| crystal | space group | theory | result |
|---|---|---|---|
| SrPdCu4 | #216 | r2SCAN | first-neighbor distance r(Cu–Cu) 2.50 Å; Pd–Cu nearest-neighbor distance 2.97 Å; Sr–Cu nearest-neighbor distance 2.98 Å |
| V3W3Al | P-1 | r2SCAN | first-neighbor distance r(V–V) 2.58 Å; V–W nearest-neighbor distance 2.60 Å; V–Al nearest-neighbor distance 2.65 Å |
| YFe2BC | Cmcm | r2SCAN | Fe–C nearest-neighbor distance 1.84 Å; Fe–B nearest-neighbor distance 2.22 Å; Y–C nearest-neighbor distance 2.46 Å |
| MgTiRh2 | #123 | r2SCAN | Ti–Rh nearest-neighbor distance 2.62 Å; Mg–Rh nearest-neighbor distance 2.73 Å |